orthorhombic HoSBr in Pmmn, #59, start: r²SCAN by GW (G0W0 from r2SCAN) (remark: 4f levels left out) → theoretical E_g 4.68 eV
monoclinic CsAg2BiS3 in P21/c, #14 by r2SCAN+rVV10 → mass density 5.92 g/cc, energy above the convex hull of competing phases -1 meV/atom, cohesive energy 3.29 eV/atom
clinopyroxene NaScGe2O6 by r²SCAN → shear elastic modulus 49 GPa, Young's modulus 122 GPa
orthorhombic Zr4InN2 in Cmcm, #63, S interstitial (S_i) by r²SCAN → V(host + one S atom) − V(host) 19.6 Å3, S-induced change in net cell magnetic moment (one atom added) 0.00 Bohr magnetons